formula  space group  method  shear modulus [GPa]  modulus of elasticity in tension [GPa]
hexagonal Rb₂Ba₂Ni₃O₉ (rubidium barium nickel oxide)  P-6m2  r2SCAN+U  16  42
Hf2TiTa5Au2  Pmma  GGA-PBEsol  58  157
Sr3O2(OH)2  R-3m  r2SCAN+rVV10  29  75
tetragonal Cs₃Ca₂F₇ (cesium calcium fluoride)  I4/mmm  r2SCAN+rVV10  20  53
orthorhombic Sr₂PbO₄ (strontium lead oxide)  Pbam  GGA-PBEsol  48  124
trigonal Zr₃₆Cd₁₅In₃N₁₉ (zirconium cadmium indium nitride)  P3m1  r2SCAN meta-GGA  76  190
tetragonal TlTaO₃ (thallium tantalum oxide)  P4mm  r2SCAN+rVV10  82  205
PtZn3  Pm-3m  r2SCAN+rVV10  50  136
hexagonal Ti₂WC₃ (titanium tungsten carbide)  P6₃/mmc  r2SCAN meta-GGA  224  542
monoclinic Mg₂HfZr₄TiN₈  C2/m  r2SCAN meta-GGA  180  434
hexagonal ScInS₂ (scandium indium sulfide)  P6₃/mmc  r2SCAN meta-GGA  30  77
hexagonal KHf₈B₁₈ (potassium hafnium boride)  P6/mmm  r2SCAN meta-GGA  182  424